formula  space group  case  functional  result
cobalt monoboride  Cmcm, orthorhombic  -  DFT-PBEsol  bulk modulus B 322 GPa
hafnium germanate  P2_12_12, orthorhombic  (010)-oriented surface, slab thickness = 10.0 Å  DFT-r2SCAN  E_vac − E_VBM 6.76 eV